crystal & symmetry & method & remark & mean electron effective mass [m_e] \\
\hline
LiH3SO & C2/m & DFT (r2SCAN) & - & 0.52 \\
Sn₅SSe₂Te₂ & R3m & DFT (r2SCAN) & doubtful: the gap is so narrow that the bands may be inverted & 0.16 \\